Relaxed structures from a DFT study of the N vacancy at the perfect basal screw dislocation in AlN (P63mc)

They can include metastable forms and reference structures, such as a clean host or a free molecule. Learned potentials proposed many of the starting structures, and made any amorphous part.

The defect in the perfect supercell (Al288N287, charge -1), relaxed in r2SCAN:
575
Lattice="16.144 -14.9349 0 16.144 14.9349 0 0 0 12.4276" pbc="T T T"
N 12.549 -8.069 0
N 23.323 -8.074 0.001
Al 8.964 -7.485 0.004
N 8.967 -5.586 0.005
N 14.344 -5.579 0
Al 7.169 -4.996 0.011
Al 12.55 -4.992 0.002
N 7.168 -3.098 0.011
N 12.552 -3.092 0.003
N 17.937 -3.1 0
Al 8.954 -2.501 0.008
Al 14.346 -2.508 0.001
N 8.953 -0.602 0
N 14.346 -0.607 0.001
N 19.731 -0.613 0
Al 7.142 -0.014 0.006
Al 12.55 -0.016 0.002
Al 17.936 -0.024 0.001
Al 23.321 -0.023 -0.001
N 12.556 1.884 0.002
N 17.937 1.875 0.002
N 23.318 1.876 0.001
Al 8.963 2.472 0.001
Al 14.349 2.471 0.002
Al 19.731 2.464 0.002
Al 25.113 2.467 -0.001
N 8.973 4.375 0
N 14.353 4.371 0.002
N 19.731 4.362 0.004
N 25.112 4.366 0
Al 7.175 4.957 0.001
Al 12.56 4.963 0.001
Al 17.938 4.954 0.004
Al 23.318 4.951 0
N 17.939 6.849 0.005
N 23.32 6.845 0.001
N 12.563 6.863 0
Al 8.972 7.449 -0.001
Al 19.733 7.437 0.008
Al 14.358 7.456 0.003
N 19.741 9.324 0.021
N 14.361 9.355 0.005
Al 12.569 9.944 0
Al 17.965 9.959 0.009
N 17.989 11.858 0.002
Al 3.684 -2.467 0.159
N 15.232 -13.04 1.55
Al 20.621 -9.987 1.533
N 20.629 -8.079 1.546
Al 17.04 -7.493 1.548
Al 22.421 -7.489 1.549
Al 20.629 -5.001 1.549
Al 27.814 -2.504 1.55
N 0.971 -0.561 1.475
N 27.808 -0.605 1.549
Al 4.452 -0.203 1.487
Al 31.438 -0.004 1.521
N 4.46 1.788 1.502
Al 6.247 2.433 1.536
N 6.268 4.35 1.546
N 15.28 11.86 1.546
Al 17.091 12.472 1.532
Al 17.019 -12.436 1.552
N 11.655 -10.561 1.552
N 17.026 -10.534 1.56
Al 15.238 -9.963 1.551
N 9.861 -8.077 1.557
N 15.238 -8.063 1.551
Al 11.653 -7.482 1.555
N 6.306 -5.629 1.566
N 11.655 -5.582 1.556
N 17.038 -5.587 1.551
N 22.424 -5.587 1.551
Al 9.859 -4.993 1.56
Al 15.244 -4.997 1.553
Al 26.017 -4.996 1.552
N 9.862 -3.093 1.56
N 15.245 -3.096 1.555
N 20.63 -3.1 1.552
N 26.018 -3.096 1.551
Al 6.281 -2.523 1.579
Al 11.653 -2.504 1.557
Al 17.039 -2.511 1.553
Al 22.425 -2.512 1.551
N 6.316 -0.622 1.581
N 11.654 -0.604 1.555
N 17.039 -0.611 1.554
N 22.423 -0.612 1.553
Al 9.853 -0.017 1.555
Al 15.244 -0.02 1.555
Al 20.628 -0.025 1.554
Al 26.015 -0.02 1.551
N 9.865 1.884 1.553
N 15.246 1.879 1.555
N 20.628 1.875 1.556
N 26.009 1.88 1.552
Al 11.657 2.472 1.555
Al 17.04 2.465 1.555
Al 22.422 2.464 1.555
Al 27.803 2.473 1.55
N 11.663 4.373 1.554
N 17.041 4.362 1.556
N 22.423 4.362 1.557
Al 9.868 4.961 1.552
Al 15.25 4.961 1.555
Al 20.628 4.951 1.559
Al 26.006 4.959 1.554
N 20.631 6.846 1.565
N 9.873 6.862 1.552
N 15.252 6.86 1.555
Al 22.433 7.424 1.561
Al 11.666 7.453 1.553
Al 17.047 7.452 1.556
N 17.054 9.349 1.555
N 11.667 9.353 1.553
Al 20.647 9.86 1.594
Al 15.269 9.957 1.552
N 4.547 -3.236 1.67
N 17.93 -13.045 3.093
Al 14.345 -12.459 3.101
N 14.342 -10.556 3.103
N 19.733 -10.583 3.087
Al 12.551 -9.971 3.106
Al 17.941 -9.976 3.1
N 12.55 -8.07 3.108
N 17.94 -8.071 3.105
N 23.321 -8.08 3.099
Al 8.967 -7.487 3.113
Al 14.344 -7.481 3.106
Al 19.733 -7.488 3.098
N 8.973 -5.59 3.117
N 14.345 -5.58 3.108
N 19.732 -5.586 3.103
N 25.117 -5.586 3.104
Al 7.176 -5.002 3.119
Al 12.551 -4.993 3.11
Al 17.937 -5 3.103
Al 23.323 -4.999 3.103
N 7.193 -3.106 3.133
N 12.552 -3.093 3.111
N 17.937 -3.098 3.106
N 23.324 -3.099 3.105
N 28.717 -3.09 3.101
Al 3.603 -2.524 3.128
Al 8.97 -2.503 3.12
Al 14.346 -2.507 3.108
Al 19.732 -2.512 3.105
Al 25.119 -2.509 3.104
N 3.591 -0.623 3.14
N 8.978 -0.604 3.119
N 14.347 -0.607 3.108
N 19.73 -0.612 3.107
N 25.116 -0.609 3.104
N 30.519 -0.597 3.083
Al 1.814 -0.013 3.076
Al 7.177 -0.017 3.12
Al 12.551 -0.017 3.109
Al 17.936 -0.023 3.108
Al 23.322 -0.023 3.106
Al 28.718 -0.016 3.095
N 7.17 1.884 3.101
N 12.556 1.883 3.108
N 17.936 1.876 3.109
N 23.319 1.876 3.108
N 28.697 1.884 3.104
Al 3.59 2.434 3.063
Al 8.962 2.471 3.104
Al 14.349 2.471 3.109
Al 19.73 2.464 3.11
Al 25.113 2.467 3.106
N 8.97 4.373 3.104
N 14.353 4.37 3.109
N 19.731 4.362 3.113
N 25.113 4.365 3.108
Al 7.169 4.949 3.095
Al 23.319 4.95 3.114
Al 12.56 4.963 3.107
Al 17.935 4.952 3.111
N 17.932 6.845 3.112
N 23.322 6.844 3.12
N 12.564 6.864 3.106
Al 8.971 7.447 3.103
Al 19.727 7.425 3.125
Al 14.358 7.456 3.106
N 19.723 9.306 3.142
N 14.362 9.357 3.103
Al 12.569 9.945 3.104
Al 17.945 9.94 3.111
N 17.945 11.838 3.106
Al 14.373 12.439 3.096
Al 17.043 -12.46 4.647
Al 20.626 -9.984 4.64
N 20.629 -8.078 4.65
N 0.902 -0.599 4.64
Al 31.402 -0.01 4.647
N 4.485 1.886 4.64
N 15.245 -13.044 4.653
N 11.654 -10.562 4.659
N 17.038 -10.557 4.652
Al 15.245 -9.971 4.654
N 9.863 -8.076 4.667
N 15.243 -8.069 4.657
Al 11.654 -7.482 4.662
Al 17.039 -7.484 4.654
Al 22.423 -7.491 4.652
N 6.279 -5.595 4.673
N 11.657 -5.583 4.665
N 17.038 -5.583 4.657
N 22.425 -5.588 4.656
Al 9.862 -4.993 4.669
Al 15.243 -4.995 4.66
Al 20.631 -4.999 4.655
Al 26.018 -4.996 4.657
N 4.489 -3.107 4.694
N 9.868 -3.094 4.675
N 15.244 -3.094 4.663
N 20.631 -3.099 4.658
N 26.019 -3.096 4.656
Al 6.279 -2.51 4.675
Al 11.657 -2.503 4.667
Al 17.039 -2.51 4.66
Al 22.425 -2.511 4.658
Al 27.816 -2.504 4.654
N 6.285 -0.609 4.674
N 11.661 -0.604 4.666
N 17.038 -0.61 4.661
N 22.423 -0.611 4.659
N 27.813 -0.605 4.65
Al 4.491 -0.016 4.659
Al 9.866 -0.014 4.669
Al 15.243 -0.02 4.663
Al 20.628 -0.024 4.661
Al 26.017 -0.02 4.656
N 9.865 1.887 4.66
N 15.246 1.879 4.662
N 20.627 1.875 4.663
N 26.008 1.879 4.66
Al 6.276 2.471 4.653
Al 11.658 2.474 4.661
Al 17.04 2.466 4.663
Al 22.422 2.463 4.663
Al 27.802 2.472 4.656
N 6.279 4.373 4.655
N 11.662 4.374 4.66
N 17.04 4.364 4.666
N 22.422 4.36 4.666
Al 20.628 4.949 4.669
Al 9.867 4.961 4.657
Al 15.249 4.962 4.662
Al 26.006 4.96 4.662
N 20.63 6.843 4.676
N 9.872 6.863 4.657
N 15.249 6.861 4.662
Al 22.421 7.443 4.669
Al 11.666 7.453 4.658
Al 17.044 7.451 4.665
N 17.044 9.349 4.667
N 11.668 9.353 4.657
Al 15.256 9.947 4.661
Al 20.628 9.934 4.676
N 15.255 11.845 4.657
Al 17.053 12.437 4.655
N 17.936 -13.044 6.2
Al 14.348 -12.458 6.205
N 14.344 -10.557 6.206
N 19.73 -10.555 6.197
Al 12.551 -9.971 6.211
Al 17.936 -9.97 6.203
N 12.551 -8.07 6.215
N 17.936 -8.068 6.208
N 23.324 -8.071 6.207
Al 8.964 -7.483 6.219
Al 14.345 -7.481 6.211
Al 19.732 -7.486 6.203
N 8.966 -5.584 6.222
N 14.345 -5.581 6.214
N 19.732 -5.584 6.208
N 25.119 -5.584 6.21
Al 7.17 -4.993 6.227
Al 12.551 -4.992 6.218
Al 17.937 -4.997 6.21
Al 23.324 -4.998 6.209
N 7.174 -3.095 6.235
N 12.552 -3.092 6.222
N 17.937 -3.096 6.213
N 23.324 -3.098 6.21
N 28.708 -3.092 6.211
Al 3.591 -2.499 6.233
Al 8.963 -2.502 6.225
Al 14.346 -2.506 6.217
Al 19.732 -2.512 6.212
Al 25.12 -2.509 6.21
N 3.59 -0.6 6.209
N 8.969 -0.602 6.222
N 14.347 -0.606 6.218
N 19.731 -0.612 6.214
N 25.116 -0.61 6.209
N 30.498 -0.6 6.202
Al 1.798 -0.013 6.202
Al 7.174 -0.013 6.224
Al 12.551 -0.016 6.221
Al 17.936 -0.023 6.215
Al 23.321 -0.023 6.212
Al 28.706 -0.015 6.207
N 7.176 1.889 6.209
N 12.556 1.884 6.216
N 17.936 1.876 6.217
N 23.318 1.875 6.215
N 28.697 1.886 6.209
Al 3.586 2.476 6.189
Al 8.967 2.474 6.214
Al 14.35 2.472 6.216
Al 19.73 2.465 6.218
Al 25.111 2.469 6.213
N 8.972 4.376 6.212
N 14.352 4.371 6.216
N 19.73 4.362 6.221
N 25.109 4.369 6.215
Al 7.176 4.962 6.207
Al 12.559 4.963 6.214
Al 17.938 4.958 6.218
Al 23.316 4.958 6.219
N 12.562 6.863 6.213
N 17.938 6.855 6.219
N 23.317 6.856 6.224
Al 19.732 7.448 6.225
Al 8.974 7.45 6.21
Al 14.356 7.454 6.216
N 19.732 9.344 6.232
N 14.357 9.353 6.215
Al 12.565 9.943 6.213
Al 17.942 9.946 6.221
N 17.939 11.845 6.217
Al 14.36 12.436 6.21
Al 20.629 -9.962 7.749
N 4.482 1.898 7.741
N 15.24 -13.043 7.757
Al 17.037 -12.456 7.752
N 11.652 -10.56 7.763
N 17.033 -10.551 7.752
Al 15.241 -9.968 7.759
N 9.86 -8.072 7.773
N 15.242 -8.066 7.764
N 20.632 -8.063 7.755
Al 11.652 -7.48 7.768
Al 17.037 -7.479 7.76
Al 22.426 -7.482 7.76
N 6.278 -5.584 7.782
N 11.652 -5.58 7.771
N 17.037 -5.579 7.763
N 22.426 -5.582 7.763
Al 9.856 -4.989 7.777
Al 15.243 -4.993 7.767
Al 20.63 -5.001 7.763
Al 26.017 -4.995 7.765
N 4.482 -3.098 7.789
N 9.856 -3.089 7.783
N 15.244 -3.094 7.769
N 20.63 -3.099 7.765
N 26.016 -3.096 7.764
Al 6.269 -2.496 7.786
Al 11.65 -2.502 7.775
Al 17.039 -2.51 7.768
Al 22.426 -2.513 7.765
Al 27.812 -2.505 7.765
N 0.897 -0.591 7.758
N 6.276 -0.597 7.773
N 11.65 -0.603 7.775
N 17.039 -0.61 7.769
N 22.424 -0.613 7.766
N 27.802 -0.605 7.759
Al 4.482 -0.006 7.758
Al 9.85 -0.014 7.782
Al 15.245 -0.019 7.77
Al 20.629 -0.025 7.768
Al 26.011 -0.019 7.763
Al 31.395 -0.01 7.76
N 9.868 1.887 7.767
N 15.247 1.881 7.77
N 20.628 1.874 7.77
N 26.006 1.881 7.765
Al 6.275 2.479 7.763
Al 11.659 2.474 7.769
Al 17.04 2.469 7.77
Al 22.421 2.466 7.769
Al 27.798 2.475 7.761
N 6.28 4.383 7.761
N 11.664 4.374 7.767
N 17.041 4.367 7.772
N 22.42 4.365 7.771
Al 9.869 4.964 7.765
Al 15.249 4.962 7.77
Al 20.627 4.958 7.774
Al 26.004 4.963 7.768
N 9.872 6.865 7.764
N 15.251 6.861 7.769
N 20.628 6.856 7.778
Al 11.666 7.453 7.767
Al 17.045 7.453 7.773
Al 22.42 7.453 7.777
N 11.667 9.353 7.767
N 17.046 9.35 7.774
Al 15.256 9.947 7.77
Al 20.627 9.944 7.785
N 15.252 11.845 7.766
Al 17.049 12.445 7.773
N 17.931 -13.024 9.306
Al 14.339 -12.454 9.308
N 14.339 -10.552 9.311
N 19.721 -10.527 9.294
Al 12.549 -9.968 9.317
Al 17.93 -9.955 9.303
N 12.549 -8.068 9.32
N 17.933 -8.056 9.311
N 23.325 -8.065 9.313
Al 8.961 -7.479 9.326
Al 14.343 -7.478 9.317
Al 19.733 -7.49 9.315
N 8.958 -5.579 9.329
N 14.344 -5.579 9.319
N 19.733 -5.585 9.317
N 25.12 -5.582 9.319
Al 7.161 -4.979 9.341
Al 12.55 -4.991 9.324
Al 17.937 -5.001 9.319
Al 23.323 -5 9.319
N 12.551 -3.092 9.326
N 17.938 -3.099 9.321
N 23.323 -3.099 9.319
N 28.707 -3.093 9.319
Al 3.587 -2.493 9.349
Al 8.948 -2.496 9.337
Al 14.345 -2.506 9.323
Al 19.732 -2.514 9.32
Al 25.119 -2.51 9.319
N 3.582 -0.61 9.272
N 8.94 -0.597 9.336
N 14.346 -0.606 9.323
N 19.731 -0.613 9.321
N 25.114 -0.61 9.318
N 30.482 -0.6 9.306
Al 1.803 0.001 9.332
Al 12.55 -0.015 9.326
Al 17.937 -0.023 9.322
Al 23.321 -0.023 9.319
Al 28.697 -0.013 9.313
N 7.183 1.895 9.31
N 12.557 1.885 9.323
N 17.937 1.876 9.323
N 23.318 1.876 9.321
N 28.69 1.887 9.313
Al 3.583 2.512 9.284
Al 8.969 2.475 9.318
Al 14.35 2.472 9.323
Al 19.731 2.465 9.323
Al 25.111 2.469 9.32
N 8.975 4.378 9.317
N 14.353 4.372 9.323
N 19.73 4.363 9.325
N 25.109 4.369 9.321
Al 7.18 4.97 9.313
Al 12.559 4.963 9.322
Al 17.939 4.96 9.325
Al 23.316 4.959 9.325
N 12.562 6.863 9.321
N 17.94 6.858 9.327
N 23.315 6.857 9.328
Al 8.975 7.452 9.318
Al 14.357 7.454 9.323
Al 19.733 7.453 9.333
N 19.735 9.35 9.341
N 14.359 9.352 9.324
Al 12.566 9.943 9.321
Al 17.943 9.949 9.33
N 17.939 11.841 9.323
Al 14.362 12.436 9.322
N 7.154 -3.077 9.352
Al 7.126 -0.004 9.35
Al 17.014 -12.42 10.848
N 17.024 -10.525 10.849
N 0.852 -0.608 10.838
N 4.514 1.991 10.804
N 15.227 -13.037 10.856
N 11.654 -10.56 10.871
Al 15.235 -9.958 10.865
Al 20.627 -9.993 10.867
N 9.861 -8.073 10.876
N 15.236 -8.06 10.871
N 20.629 -8.078 10.867
Al 11.652 -7.48 10.875
Al 17.037 -7.488 10.871
Al 22.423 -7.494 10.871
N 6.271 -5.588 10.888
N 11.653 -5.581 10.876
N 17.037 -5.584 10.873
N 22.425 -5.589 10.872
Al 9.858 -4.989 10.881
Al 15.243 -4.996 10.874
Al 20.63 -5.003 10.872
Al 26.018 -4.995 10.873
N 4.462 -3.082 10.92
N 9.859 -3.091 10.883
N 15.244 -3.095 10.876
N 20.631 -3.101 10.873
N 26.017 -3.096 10.873
Al 6.234 -2.463 10.91
Al 11.65 -2.502 10.879
Al 17.039 -2.511 10.874
Al 22.425 -2.513 10.873
Al 27.813 -2.504 10.873
N 6.177 -0.561 10.905
N 11.651 -0.602 10.877
N 17.039 -0.611 10.875
N 22.423 -0.612 10.873
N 27.805 -0.604 10.871
Al 9.851 -0.012 10.88
Al 15.244 -0.02 10.876
Al 20.629 -0.025 10.874
Al 26.012 -0.019 10.872
Al 31.381 -0.006 10.86
Al 4.287 0.088 10.902
N 9.866 1.889 10.875
N 15.247 1.88 10.876
N 20.628 1.874 10.876
N 26.007 1.88 10.872
Al 6.291 2.496 10.858
Al 11.658 2.474 10.876
Al 17.04 2.468 10.876
Al 22.421 2.464 10.874
Al 27.8 2.474 10.87
N 6.295 4.398 10.867
N 11.663 4.375 10.875
N 17.041 4.366 10.877
N 22.421 4.361 10.876
Al 9.867 4.962 10.874
Al 15.25 4.963 10.877
Al 20.628 4.953 10.878
Al 26.005 4.962 10.874
N 20.628 6.848 10.881
N 9.871 6.864 10.873
N 15.252 6.862 10.877
Al 11.665 7.452 10.875
Al 17.048 7.455 10.882
Al 22.417 7.45 10.882
N 11.668 9.352 10.875
N 17.053 9.353 10.887
Al 15.261 9.946 10.879
Al 20.621 9.956 10.904
N 15.259 11.84 10.875
Al 17.063 12.444 10.885
Al 1.908 0.095 12.267
N 17.86 -12.938 12.415
Al 14.349 -12.454 12.419
N 14.344 -10.552 12.422
N 19.728 -10.576 12.417
Al 12.551 -9.97 12.425
Al 17.935 -9.993 12.42
N 17.935 -8.078 12.422
Al 14.342 -7.478 12.426
Al 19.73 -7.496 12.42
N 19.731 -5.59 12.424
N 25.118 -5.585 12.426
Al 17.937 -5.002 12.426
Al 23.323 -5.001 12.425
N 23.324 -3.1 12.426
N 28.713 -3.091 12.426
Al 19.732 -2.513 12.426
Al 25.119 -2.509 12.426
N 25.115 -0.61 12.426
N 30.496 -0.596 12.42
Al 28.706 -0.012 12.424
N 7.175 1.888 12.418
N 28.696 1.889 12.423
Al 3.559 2.414 12.376
Al 14.368 12.44 12.424
